Calculated properties

Calculations on dihafnium silicide [#166] (on the lattice of Ti2Si) with PBE yield an average DOS within approximately ±0.2 eV of the Fermi level of 0.304 states/eV per atom, a stiffness matrix element C11 of 200.1 GPa, a stiffness matrix element C12 of 199.7 GPa, a stiffness matrix element C13 of 195.6 GPa, a stiffness matrix element C33 of 233.7 GPa and a stiffness matrix element C44 of 135.2 GPa. With LDA, we obtain for ZrMoN2 [P3m1] (remark: doubtful: it includes the strain energy of another functional's geometry) a formation enthalpy of -1.22 eV atom⁻¹. Calculations on Ti2LaCsS6 [#187] with PBE yield an average DOS within approximately ±0.2 eV of the Fermi level of 0.272 states/eV per atom. With LDA, we obtain for ZrSi3C2Ge2 [#156] (remark: doubtful: it includes the strain energy of another functional's geometry) a formation enthalpy of 0.12 eV atom⁻¹. Calculations on InCo6Ta [#194] with PBE yield a unit cell dimension a of 5.237 Å and a lattice parameter c of 8.489 Å. With r2SCAN, we obtain for ordered Cd0.5Hg0.5BeS2 [#156] a static dielectric constant ε0 of 10.8. With rVV10, we obtain for Mo3CrS4Se4 [P3m1] (+1.6% uniaxial strain along [11-20], other dimensions held) a mean distance to the closest neighbouring atom of 2.464 Å, a minimum first-shell distance around Mo of 2.435 Å and a longest Mo bond length in the first coordination shell of 2.567 Å. Calculations on ZnGeO2 [C2/m] (at 3 GPa) with optB88-vdW yield a computed electronic band gap of 0.97 eV.